Calculated properties

Si (space group #227), N on Si's site at the Frank partial of interstitial type, Burgers vector 1/3⟨111⟩, line along ⟨110⟩, fault plane (111), core structure: 5/7 ring, with every atom fourfold, one defect per 15.4 Å of line by HSE06 on r2SCAN geometries (remark: the same calculation in r2SCAN missed its lab check) → segregation energy to the dislocation with EF at VBM + 0.19 eV, sign chosen so that positive means attraction 2.28 eV, segregation energy to the dislocation with EF at VBM + 0.8 eV, sign chosen so that positive means attraction 2.48 eV